## BaCuGa (I41md)
r2SCAN meta-GGA results
calculated band gap: 0.0 eV

## NaSi2(AsO4)3 (R-3)
HSE06 hybrid DFT results
calculated band gap: 5.7 eV

## BC9N2 (Cm)
r2SCAN+U+rVV10 results
calculated band gap: 0.0 eV

## LiAgGaAlO4 (Pc)
HSE06 hybrid DFT results
calculated band gap: 2.9 eV